Calculated properties

Crystal  Symmetry  Case  Functional  Result
NbCuTe2(010) surface  P21/m  slab thickness = 3.8 Å  r2SCAN+SOC  ionization potential (IP) 4.4 eV
Ga6AlAsSb6  Imm2  neutral aluminum interstitial (Al_i), relative to the pure elements, supercell of 28 atoms  DFT (PBEsol)  formation enthalpy 2.0 eV